Compound	System	Functional	Remark	Lower limit of log10 of the uptake-rate ratio Cu(111)/SiO₂ at 150 °C	Lower limit of log10 of the uptake-rate ratio Cu(111)/SiO₂ at 250 °C	Lower limit of log10 of the uptake-rate ratio Cu(111)/SiO₂ at 350 °C	Upper bound on log10 of the uptake-rate ratio, Cu(111) to SiO₂, at 150 °C	Upper bound on log10 of the uptake-rate ratio, Cu(111) to SiO₂, at 250 °C	Upper bound on log10 of the uptake-rate ratio, Cu(111) to SiO₂, at 350 °C
bare Cu(111) vs. a-SiO₂ (4.1 OH/nm²)	initial uptake of HfCl4 after the inhibitor tris(dimethylamino)(methyl)silane (100 Pa; a full layer wherever it stays), precursor at 10 Pa	transition-state theory on optB88-vdW//r2SCAN+rVV10 (no better than guessing on published processes)	r2SCAN+rVV10 missed its lab check on sticking probabilities; first steps on ideal surfaces, not a film's selectivity; one patch of a glass that a learned potential made; the limits are for a further step that takes 1 s or no time; the slab has a lower form; this approach missed its lab check on selectivity; uptake on SiO2 may be too high	-5.4	-6.8	-7.7	2.6	2.8	2.9